## InGaZnO₄ in the amorphous state, Ga atom (bonded to 4 O; 2.44 Å from the defect) at interstitial H (charge -1; as a hydroxyl; nearest metals Ga at 2.4 Å, In at 2.5 Å, In at 2.7 Å, In at 2.9 Å and In at 3.1 Å)
DFT-r2SCAN results
remark: such values missed their lab check; a learned potential made the glass; metals trap two of the electrons, and in HSE06 such forms are almost never as stable as charge +1; includes a lasting rearrangement of the glass
⁷¹Ga NMR quadrupolar coupling parameter C_Q: 21.0 MHz
electric-field-gradient (EFG) asymmetry η: 0.60